Simulation summary

According to r2SCAN, a TiSi/AlAs (110) Schottky junction has an interface energy of 1.45 J/m².
At the r2SCAN with HSE06 band edges level, W2B on Ge(111) (remark: this method failed its lab check) shows an electron barrier of 0.59 eV and a hole barrier of 0.06 eV.
According to r2SCAN+rVV10 with HSE06 band edges, SnSe2 on Mo0.5W0.5Te2 (remark: unreliable, as it has next to no gap) has an electron barrier from the lower sheet into the upper of -1.083 eV.
At the r2SCAN+rVV10 level, cubic InSb (110) grown on cubic OsSi (110) shows a work of separation of 2.00 J/m², a shortest distance across of 2.73 Å and an interface dipole of -1.39 eV.
At the r2SCAN with hybrid band edges level, amorphous Ga<sub>0.9</sub>La<sub>0.1</sub>O<sub>1.09</sub>N<sub>0.27</sub>/4H-SiC (remark: a learned potential made the glass; this method failed a lab check: barrier for electrons) shows an electron barrier of -0.74 eV.
At the HSE06 + SOC level, the interface of In<sub>x</sub>Ga<sub>1−x</sub>P (x = 0.5) with In<sub>x</sub>Al<sub>1−x</sub>P (x = 0.25), pseudomorphic on GaAs(110) shows an electron barrier from the first layer into the second of -0.146 eV, a hole barrier from the first layer into the second of 0.354 eV, a theoretical first layer's gap of 1.945 eV and a theoretical second layer's gap of 2.154 eV.
According to r2SCAN+rVV10, Fm-3m MgO(100) on Fm-3m Ir(100) (remark: this method missed its lab check) has a static permittivity of the film's bulk crystal along the normal of 9.38 and an electronic permittivity of the film's bulk crystal along the normal of 3.01.
At the r2SCAN+rVV10 with HSE06 band edges level, P42/mnm ZnF2(100) on I-42d CuBS2(103) shows a valence offset (film less substrate) of -4.19 eV and a conduction offset (film less substrate) of -0.77 eV.
At the HSE06 + SOC level, the interface of InP with In<sub>0.4375</sub>Al<sub>0.5625</sub>As<sub>0.625</sub>P<sub>0.375</sub>, pseudomorphic on InP(110) shows an electron barrier from the first layer into the second of 0.353 eV, a hole barrier from the first layer into the second of -0.087 eV, a theoretical first layer's gap of 1.384 eV and a theoretical second layer's gap of 1.650 eV.
According to r2SCAN with HSE06 band edges, NbAl3 on GaN(0001) (remark: this method failed its lab check) has an electron barrier of 0.53 eV and a hole barrier of 2.62 eV.
At the r2SCAN+rVV10 level, tetragonal ZnGa<sub>2</sub>S<sub>4</sub> (100) grown on orthorhombic Rh<sub>2</sub>O<sub>3</sub> (100) shows a work of separation of 1.00 J/m², a shortest distance across of 2.21 Å and an interface dipole of 1.74 eV.
According to r2SCAN+rVV10, orthorhombic Y<sub>4</sub>C<sub>5</sub> (110) grown on cubic Mo<sub>3</sub>Ge (100) has a work of separation of 2.82 J/m², a shortest distance across of 1.99 Å and a contact potential of -0.36 eV.
According to HSE06 + SOC, the interface of Al<sub>0.875</sub>Ga<sub>0.125</sub>As<sub>0.8125</sub>Sb<sub>0.1875</sub> with Hg<sub>0.4375</sub>Mg<sub>0.5625</sub>S<sub>0.75</sub>Se<sub>0.25</sub>, pseudomorphic on InP(110) (remark: this method failed a lab check: barrier for electrons) has an electron barrier from the first layer into the second of -0.990 eV.
At the a dielectric-dependent hybrid + SOC level, the interface of SrSnO<sub>3</sub> with CaZr<sub>x</sub>Sn<sub>1−x</sub>O<sub>3</sub> (x = 0.25), pseudomorphic on SrSnO<sub>3</sub>(001) shows a hole barrier from the first layer into the second of 0.080 eV, a theoretical first layer's gap of 4.281 eV and a theoretical second layer's gap of 5.450 eV.
At the r2SCAN+rVV10 level, Cmc21 Si2N2O(110) on Pnma GeSe(100) shows a work of separation of 0.98 J/m², a shortest distance across of 1.92 Å and an interface dipole of 0.62 eV.
At the r2SCAN+rVV10 level, tetragonal MgSiAs<sub>2</sub> (110) grown on tetragonal AgGaS<sub>2</sub> (110) shows a work of separation of 1.51 J/m², a shortest distance across of 2.19 Å and an interface dipole of -0.31 eV.